DFT results

Formula & Symmetry & System & Theory & Result \\
\hline
NaN3 & R-3m & phosphorus-on-nitrogen substitution (P_N) (4-fold site), 1/39 substitution & r2SCAN+D3(BJ)-ATM & energy of substitution 1.15 eV \\
ordered In0.25Al0.75P0.25As0.75 & P3m1 & neutral aluminum-on-indium antisite (Al_In), 32 atoms per supercell & DFT (r2SCAN) & mean radial shift ⟨Δr⟩ of the defect's first neighbours (negative if inward) -0.131 angstrom; displacement d_max of the most displaced host atom 0.149 angstrom \\